We ran DFT (PBEsol) on the (110) surface of Sc3AgIn2 (space group P4/mmm) (4.7 Å film) and found that its E_surf is 1.2 J m-2. We ran SG4 on the (100) surface of MgHg4STe4 (space group I-4m2) (9.1 Å film) (remark: doubtful: it includes the strain energy of another functional's geometry) and found that its E_surf is 0.2 J m-2. We ran hybrid DFT (HSE06) on the (110) surface of Ca3Mg4La (space group P4/mmm) (5.5 Å film) (remark: doubtful: it includes the strain energy of another functional's geometry) and found that its E_surf is 0.6 J m-2. We ran DFT (PBEsol) on the (100) FePd₂Cu surface (space group I4/mmm, no. 139) (7.8 Å film) and found that its E_surf is 2.1 J m-2. We ran MACE-MPA-0 (machine-learned potential) on the (100) Y₅SiSe₄ surface (space group I4/m, no. 87) (9.0 Å film) and found that its E_surf is 0.9 J m-2. When the (010) FrAsH surface (space group C2/m, no. 12) (8.6 Å film) is calculated with PET-MAD-S 1.6 (machine-learned potential), the E_surf is 0.4 J m-2. We ran DFT (PBEsol) on the (010) RuRh₂Pt₆ surface (space group C2/m, no. 12) (5.8 Å film) and found that its E_surf is 2.5 J m-2. We ran HISS on the (11-20) surface of Cd2HgSSe2 (space group P3m1) (6.4 Å film) (remark: doubtful: it includes the strain energy of another functional's geometry) and found that its E_surf is 0.4 J m-2. When the (110) surface of Ti4TaRu5 (space group P4/mmm) (8.7 Å film) is calculated with r2SCAN+SOC, the E_surf is 2.7 J m-2. When the (010) Y₃Cu₄Zn₂ surface (space group C2/m, no. 12) (6.4 Å film) is calculated with DFT (PBEsol), the E_surf is 1.5 J m-2. We ran hybrid DFT (HSE06) on the (100) Ag₄Cu surface (space group P4/nmm, no. 129) (5.7 Å film) (remark: doubtful: it includes the strain energy of another functional's geometry) and found that its E_surf is 0.9 J m-2. When the (110) surface of PdAl (space group P213) (6.9 Å film) is calculated with DFT (PBEsol), the E_surf is 1.9 J m-2. We ran hybrid DFT (HSE06) on the (10-10) Ca₂RhIn₃ surface (space group P6₃/mmc, no. 194) (15.3 Å film) (remark: doubtful: it includes the strain energy of another functional's geometry) and found that its E_surf is 0.7 J m-2. We ran DFT (PBEsol) on the (001) Ag₄Zn surface (space group C2/m, no. 12) (9.0 Å film) and found that its E_surf is 1.3 J m-2. We ran DFT-LDA on the (001) surface of Cr2ZrS4 (space group C2/m) (5.4 Å film) (remark: doubtful: it includes the strain energy of another functional's geometry) and found that its E_surf is 0.5 J m-2. When the (10-10) Mg₂HfPt₃ surface (space group P-3m1, no. 164) (7.9 Å film) is calculated with rev-vdW-DF2 (remark: doubtful: it includes the strain energy of another functional's geometry), the E_surf is 1.7 J m-2. We ran r2SCAN+SOC on the (110) AuAg₅ surface (space group P4/mmm, no. 123) (4.1 Å film) (remark: doubtful: it includes the strain energy of another functional's geometry) and found that its E_surf is 1.1 J m-2. We ran vdW-DF2 on the (001) Gd₂CoAl₄Ge₂ surface (space group I4/mmm, no. 139) (9.7 Å film) (remark: doubtful: it includes the strain energy of another functional's geometry) and found that its E_surf is 0.7 J m-2. We ran PET-OMat-S (machine-learned potential) on the (001) Cs₂PuO₂Cl₄ surface (space group C2/m, no. 12) (5.9 Å film) and found that its E_surf is 0.0 J m-2. When the (010) Pb₄SnSTe₄ surface (space group Cm, no. 8) (6.9 Å film) is calculated with HSE03 (remark: doubtful: it includes the strain energy of another functional's geometry), the E_surf is 0.4 J m-2. We ran DFT (r2SCAN) on the (11-20) surface of Ru3PtAl4 (space group R-3m) (4.2 Å film) and found that its E_surf is 2.5 J m-2. We ran hybrid DFT (HSE06) on the (100) surface of wurtzite-derived Mg2SbN3 (space group Cmc21) (15.4 Å film) and found that its E_surf is 1.3 J m-2. We ran HSE12 on the (110) RhPdZnGa surface (space group P4mm, no. 99) (6.4 Å film) (remark: doubtful: it includes the strain energy of another functional's geometry) and found that its E_surf is 1.4 J m-2. When the (100) Hf₂CoSn surface (space group P2₁/m, no. 11) (16.3 Å film) is calculated with PET-OMat-S (machine-learned potential), the E_surf is 1.1 J m-2. We ran r2SCAN+SOC on the (100) TaVMo surface (space group P4/nmm, no. 129) (6.2 Å film) and found that its E_surf is 3.1 J m-2. When the (110) cubic double perovskite Ba₂YMoO₆ surface (8.8 Å film) is calculated with SevenNet-l3i5 (machine-learned potential), the E_surf is 0.9 J m-2. When the (100) InAl₄As₃Sb₂ surface (space group C2, no. 5) (14.1 Å film) is calculated with DFT (PBEsol), the E_surf is 1.1 J m-2. When the (100) Hf₄AlP surface (space group I422, no. 97) (6.5 Å film) is calculated with DFT (PBEsol), the E_surf is 2.5 J m-2. When the (11-20) YAgOSe surface (space group R-3m, no. 166) (7.9 Å film) is calculated with r2SCAN+rVV10, the E_surf is 0.8 J m-2. We ran SevenNet-0 (machine-learned potential) on the (100) In₂Al₃P₂As₃ surface (space group Imm2, no. 44) (8.1 Å film) and found that its E_surf is 0.5 J m-2. We ran DFT (PBEsol) on the (110) TaPt₂ surface (space group I4/mmm, no. 139) (7.2 Å film) and found that its E_surf is 2.0 J m-2. We ran SCAN+rVV10 on the (001) orthorhombic CsO₄I surface (space group Pnma, no. 62) (21.6 Å film) (remark: doubtful: it includes the strain energy of another functional's geometry) and found that its E_surf is 0.2 J m-2.